DFT results

| crystal | symmetry | functional | valence-band separation Ev1 − Ev2 [eV] |
|---|---|---|---|
| Li2CdI4 | I-4 | r2SCAN+rVV10 | 0.00 |
| δ-LaB3O6 | - | DFT (r2SCAN) | 0.00 |
| TlDyS2 | R-3m | r2SCAN+rVV10 | 1.04 |
| TmAgHfS4 | Imma | DFT (r2SCAN) | 0.07 |
| Na7O2BrCl2 | I4/mmm | DFT (r2SCAN) | 0.00 |
| TlSrTeBr | R3m | r2SCAN+rVV10 | 0.36 |
| Ca(N2H4)2(BH4)2 | C2/m | r2SCAN+rVV10 | 0.01 |
| CaGeSe2 | Pmn2_1 | r2SCAN+rVV10 | 0.16 |
| Rb2CdGeTe4 | I-42m | r2SCAN+rVV10 | 0.00 |
| Ca2MgP2 | Cmc2_1 | DFT (r2SCAN) | 0.00 |
| CsRbBeI4 | P2_1/m | r2SCAN+rVV10 | 0.01 |
| Sr3Mo2N6 | Imm2 | DFT (r2SCAN) | 0.08 |
| Cs2TlSb2Cl9 | P-3m1 | r2SCAN+rVV10 | 1.82 |
| C18H10F4 | P-1 | r2SCAN+rVV10 | 0.63 |
| Rb3Dy3HfS8 | R-3m | r2SCAN+rVV10 | 0.00 |
| BaPtV2O8 | C2/m | DFT (r2SCAN) | 0.33 |
| KLiInBr3 | P2_1/m | r2SCAN+rVV10 | 0.33 |
| SrReO3 | C2/m | DFT (r2SCAN) | 0.97 |
| Mg3WO6 | P2_1/c | DFT (r2SCAN) | 0.05 |
| rhombohedral B4C | R-3m | DFT (r2SCAN) | 0.00 |
| LiCa2TcN4 | Pmn2_1 | DFT (r2SCAN) | 0.00 |
| Rb2Y2Se3S | P3m1 | r2SCAN+rVV10 | 0.00 |
| Cs4GeS4 | P42/nmc | r2SCAN+rVV10 | 0.00 |
| warwickite-type MgGaO(BO3) | - | DFT (r2SCAN) | 0.00 |